DFT results

- AgCd₂AlTe₄ (I-42m, no. 121): r²SCAN + spin-orbit coupling intrinsic conductivity per unit relaxation time (σ/τ) at T = 900 K 0.0019 ×10¹⁸ per Ω m s
- YPdAuSi2 (I-4m2): r²SCAN ħω_p,a 5.0 eV, ħω_p,c 6.3 eV